Computed values

With PET-OMat-S+D3(BJ) (machine-learned potential), we obtain for CaTe (P63/mmc) a mean lattice thermal conductivity at 300 K of 5.996 W/(m K), a lattice thermal conductivity across the c axis at 300 K of 5.518 W/(m K), a lattice thermal conductivity along the c axis at 300 K of 6.952 W/(m K) and a mean lattice thermal conductivity at 300 K with a single isotope of each element of 6.202 W/(m K). With DFT (LDA), we obtain for LaIrAl6 (P4/mmm) a volume of 18.7 Å³ per atom. Calculations on monoclinic Ga$_{2}$AlTe$_{3}$ (C2/m) (-1.2% uniaxial strain along [010]) with r²SCAN+D3(BJ) yield a longest distance from Al to its first shell of neighbours of 2.644 Å and a mean transverse strain of 0.324 %. With PBE0, we obtain for tetragonal Rb$_{2}$SrMgBi$_{2}$ (P-4m2) a volume of 41.7 Å³ per atom. Calculations on PbScO2F (P21/m) with DFT-PBEsol yield a static dielectric constant of 17.9. With DFT-PBEsol, we obtain for trirutile MgTa$_{2}$O$_{6}$ (-1.5% biaxial strain in the (001) plane) (remark: without LO-TO splitting) a highest zone-center phonon of 896 cm⁻¹. Calculations on K4SeTe (R-3m) with mBEEF yield an electron effective mass of 0.36 electron masses. With OFR2, we obtain for W3Mo (Cmcm) a density of states within about 0.2 eV of the Fermi level of 0.452 states/eV per atom. With DFT-r2SCAN, we obtain for orthorhombic Pt$_{2}$CuIn (Cmmm) a density of states within about 0.2 eV of the Fermi level of 0.282 states/eV per atom, a mean Fermi velocity of 8.461 10⁵ m/s, a shear modulus (Hill average) of 61.49 GPa, a Young's modulus (Hill average) of 166.1 GPa, a Drude plasma energy (mean over directions) of 6.155 eV and a resistivity times mean free path, ρλ (mean over directions) of 11.76 10⁻¹⁶ Ω m². Calculations on monoclinic ordered Ga$_{0.75}$Al$_{0.25}$P$_{0.25}$Sb$_{0.75}$ (Cm) with DFT-PBEsol (remark: without LO-TO splitting) yield a highest zone-center phonon of 386 cm⁻¹. With r²SCAN+rVV10, we obtain for tetragonal TaPd$_{2}$In (P4/mmm) a calculated band gap of 0.00 eV. With DFT-PBEsol, we obtain for monoclinic CaTaVO$_{6}$ (Cm) (remark: doubtful) an electron effective mass of 6.04 electron masses.